DFT results

We ran r2SCAN on Mo3Co2Si3 (Pm) and found that its formation energy is -0.35 eV/atom.

When Hg6N8Zr13 (R-3m, no. 166) is calculated with r2SCAN, the formation energy is -1.25 eV/atom.